| compound | space group | theory | remark | result |
|---|---|---|---|---|
| beta-Ga2Se3 | - | r²SCAN | signs depend on the cell's orientation | electronic EO coefficient r33^el -6.12 pm/V; electronic EO coefficient r21^el -3.50 pm/V; electronic EO coefficient r62^el -3.40 pm/V; electronic EO coefficient r23^el 2.52 pm/V; electronic EO coefficient r11^el 3.15 pm/V; electronic EO coefficient r42^el 2.32 pm/V |
| Tl3V5O14 | P31m | r²SCAN | signs depend on the cell's orientation | electronic EO coefficient r51^el 3.25 pm/V; electronic EO coefficient r13^el 2.37 pm/V; electronic EO coefficient r33^el 0.82 pm/V; electronic EO coefficient r11^el -0.29 pm/V |
| Ge2OF4 | Cc | r²SCAN and r²SCAN+rVV10 | signs depend on the cell's orientation | electronic EO coefficient r33^el -0.24 pm/V; electronic EO coefficient r11^el -0.22 pm/V; electronic EO coefficient r62^el 0.48 pm/V; electronic EO coefficient r53^el -0.07 pm/V; electronic EO coefficient r13^el 0.71 pm/V; electronic EO coefficient r42^el -0.06 pm/V |
| Rb2Sr2(CO3)3 | I213 | r²SCAN | signs depend on the cell's orientation | electronic EO coefficient r41^el 0.13 pm/V |
| Cu2MgSiTeSe3 | Cm | r²SCAN | signs depend on the cell's orientation | electronic EO coefficient r51^el -2.45 pm/V; electronic EO coefficient r13^el -2.69 pm/V; electronic EO coefficient r42^el 1.39 pm/V; electronic EO coefficient r23^el 1.56 pm/V; electronic EO coefficient r53^el -0.75 pm/V; electronic EO coefficient r31^el -0.68 pm/V |
| Al2CTe | I-42d | r²SCAN | signs depend on the cell's orientation | electronic EO coefficient r41^el 1.30 pm/V; electronic EO coefficient r63^el 1.18 pm/V |
| Be(H2PO2)2 | P4_12_12 | r²SCAN and r²SCAN+rVV10 | signs depend on the cell's orientation | electronic EO coefficient r41^el 0.00 pm/V |
| ZnAlON | Pca2_1 | r²SCAN | signs depend on the cell's orientation | electronic EO coefficient r33^el 1.05 pm/V; electronic EO coefficient r23^el -0.03 pm/V; electronic EO coefficient r13^el 0.10 pm/V; electronic EO coefficient r42^el -0.03 pm/V; electronic EO coefficient r51^el 0.10 pm/V |